At the rVV10 level, Bi₄P₂S₃ [P3̄m1, No. 164] shows a shear modulus (Hill average) of 29.14 GPa, a Young's modulus (Hill average) of 72.08 GPa, an elastic constant C11 of 106.5 GPa, an elastic constant C12 of 27.86 GPa and an elastic constant C13 of 26.74 GPa.